Computed values

Al2NiV (P4/mmm, tetragonal) by r2SCAN meta-GGA => net magnetic moment μ 0.0 μB per atom
RhKIO6 (P312, trigonal) by r2SCAN meta-GGA => potassium electric field gradient (V_zz) -2.46 ×10²¹ V/m², η of the EFG at K 0.12, modulus of the potassium nuclear quadrupole coupling e²Qq/h 3.59 MHz, highest zero-field quadrupole resonance frequency of the K nuclei 1.80 MHz, rhodium electric field gradient (V_zz) -16.9 ×10²¹ V/m², η of the EFG at Rh 0.31
Ni4Cu3Sn (Pmma) by r2SCAN meta-GGA => Sn 5p orbital occupancy per atom 3.2, barycentre of the filled part of the Sn 5p band referenced to the Fermi energy -4.52 eV
CrCu3Te2S2 (Cmm2, orthorhombic) by r2SCAN meta-GGA => first-neighbor distance r(Cr–S) 2.21 Å, first-neighbor distance r(Cu–S) 2.28 Å, first-neighbor distance r(Cr–Te) 2.55 Å
Rh2RuV (P4/mmm, tetragonal) by r2SCAN meta-GGA => bulk elastic modulus 288 GPa
Ba3In2MoO9 (P-3m1) by r2SCAN meta-GGA => bulk elastic modulus 141 GPa
PtSr2SbN (P4/mmm, tetragonal) by r²SCAN+rVV10 => atomic volume 24 Å³ per atom
Y2PdSn6 (Cmmm) by r2SCAN meta-GGA => ħω_p (intraband, unscreened) 4.52 eV, lowest bare plasma energy over all polarisations 2.96 eV, lowest bulk plasmon energy 13.89 eV, LSPR quality factor −ε′/ε″ (λ = 633 nm) 0.33, solar-weighted absorptance of an optically thick sample 36 %, daylight transmittance of a 10 nm film 21 %
Al3GdC3 (P63/mmc, hexagonal) by r2SCAN meta-GGA => L* 63, CIELAB a* (+ red, − green) -1, b* 3, C* 3
CuRb2As (Cmcm, orthorhombic) by r²SCAN + spin-orbit coupling => valence-band spin splitting Δ_v 0.00 meV, spin-splitting parameter α of the valence band 0.00 eV Å, conduction band spin-splitting energy 0.00 meV, spin-splitting coefficient α_CB 0.00 eV Å
Pb3Lu (Pm-3m, cubic) by r2SCAN meta-GGA => ⟨q_Bader⟩(Lu) 1.48 e, ⟨q_Bader⟩(Pb) -0.49 e
SnRa2Te2S2 (P21/m, monoclinic), 119Sn Mössbauer effect by r²SCAN+rVV10 => Sn Mössbauer shift δ (w.r.t. CaSnO3 or SnO2) 1.50 mm/s, QS(Sn) 0.17 mm/s, tin electric field gradient (V_zz) -1.87 ×10²¹ V/m², η of the EFG at Sn 0.68
Pt5Cu6Zn (Immm) by r2SCAN meta-GGA => absorption cross section per unit volume of a small sphere in water from 400 to 700 nm 17 μm²/μm³, absorption cross section per unit volume of a small sphere in water from 700 to 1350 nm 4.5 μm²/μm³
C18H24CdN10O6 (P-1, triclinic) by r²SCAN + spin-orbit coupling => valence-band spin splitting Δ_v 0.00 meV, spin-splitting parameter α of the valence band 0.00 eV Å, conduction band spin-splitting energy 0.00 meV, spin-splitting coefficient α_CB 0.00 eV Å
MgZn3Ga (P21/m) by r2SCAN meta-GGA (remark: metallic, and in good metals electrons carry most of the heat) => Pugh ratio (K/G) 2.50, compressional wave velocity 3.49 km s⁻¹, shear-wave speed c_s 1.78 km s⁻¹, v_m 2.00 km s⁻¹, characteristic Debye temperature Θ 233 K, amorphous limit of the lattice thermal conductivity 0.60 W m⁻¹ K⁻¹
IrSc2 (Pnma, orthorhombic) by r2SCAN meta-GGA => ρλ figure of merit along the worst transport axis 20.1 ×10⁻¹⁶ Ω m²
CoPt5 (C2/m) by r2SCAN meta-GGA => local magnetic moment on Co 2.32 μ_B
AgPSe4 (P-1) by r²SCAN+rVV10 => elastic stiffness C44 13.3 GPa, elastic stiffness C55 12.0 GPa, elastic stiffness C66 11.5 GPa, elastic stiffness C14 8.8 GPa, elastic stiffness C15 -7.1 GPa, elastic stiffness C16 -7.2 GPa
Al2Ir2Ca (P4/nmm, tetragonal) by r2SCAN meta-GGA => L* 80, CIELAB a* (+ red, − green) -2, b* 1, C* 2
ZnPtLa (P-62m, hexagonal) by r2SCAN meta-GGA => elastic shear modulus 28.9 GPa, Young modulus 78.3 GPa, Poisson's ratio (μ) 0.36, D_calc 10.2 g/cm^3, K 89.3 GPa, universal anisotropy index (5G_V/G_R + K_V/K_R − 6) 0.28
Bi3AsTe6 (R3m, rhombohedral) by r²SCAN+rVV10 => Pugh ratio (K/G) 1.57, compressional wave velocity 2.76 km s⁻¹, shear-wave speed c_s 1.62 km s⁻¹, v_m 1.80 km s⁻¹, characteristic Debye temperature Θ 167 K, amorphous limit of the lattice thermal conductivity 0.32 W m⁻¹ K⁻¹
In3Zn (R-3m, rhombohedral) by r2SCAN meta-GGA => E_form 0.1 eV per atom
RhSc2Na2O6 (C2/m, monoclinic) by r2SCAN meta-GGA => hole effective mass at 2° from the a axis 2.6 m_0, hole effective mass along [010] 6.0 m_0, effective hole mass along a direction tilted 2° from the normal to the a–b plane 36 m_0
Ga7Zn2Mg (Cmmm, orthorhombic) by r2SCAN meta-GGA => first-neighbor distance r(Zn–Ga) 2.55 Å, first-neighbor distance r(Mg–Ga) 2.80 Å